compound  case  theory  remark  r(Y_attacked–O_leaving) [Å]  Y–O distance (attacked atom to the molecule's O) [Å]  d(O_molecule–H_transferred) [Å]  distance between the leaving O and the transferred H [Å]
amorphous Y2Si2O7  reaction Y-O + H2O → Y-OH + H-O of one molecule with one Y-O bond, at one 2.37 Å bond picked as typical, with the attacked Y bonded to 7 O, and the leaving O to 1 Si and 2 Y at angles of 87° and 129° to the bond, at the transition state  r2SCAN+rVV10  a learned potential made the glass; other bonds change too; the attacked bond doesn't fully break  2.73  2.40  1.09  1.35